DFT results

Crystal	Case	Theory	Magnetic moment within the Si's atomic spheres (at 5.67 fs) [μB]	Magnetic moment within the Si's atomic spheres (at 11.76 fs) [μB]	Magnetic moment within the Si's atomic spheres (at 17.34 fs) [μB]	Magnetic moment within the Si's atomic spheres (at 25 fs) [μB]	Magnetic moment within the Si's atomic spheres (at 33.74 fs) [μB]	Magnetic moment within the Si's atomic spheres (at 42.36 fs) [μB]
Si(111), with one OH on each top Si atom	recoil ejection of Si from the surface, kick along the outward normal to the Si atom, which has 4 Si-Si bonds to the surface and lies 2.92 Å below the highest atom, 1.15 nm² cell at 0 K, one trajectory after a recoil of 13.62 eV	r²SCAN molecular dynamics	0.00	0.00	0.00	0.00	0.05	0.05